[r2SCAN] dicalcium stannide (P6_3/mmc): volume = 30.0 Å³/atom
[r2SCAN] ThCeBa2O6 (P2_1/c): volume = 17.7 Å³/atom